underdense amorphous InGaZnO$_{4}$ of density 5.53 g/cm³, Zn atom (bonded to 4 O; 3.38 Å from the defect) at an O vacancy holding one H (charge -1; as H on metal; the missing O was bonded to 1 In and 2 Ga; nearest metals Ga at 1.6 Å, In at 2.3 Å, Ga at 2.6 Å, Zn at 3.5 Å and Ga at 3.5 Å) | r2SCAN (remark: such values missed their lab check; a learned potential made the glass; metals trap two of the electrons, and in HSE06 such forms are almost never as stable as charge +1; includes a lasting rearrangement of the glass) | QCC C_Q for Zn-67 -15.9 MHz | EFG tensor asymmetry 0.50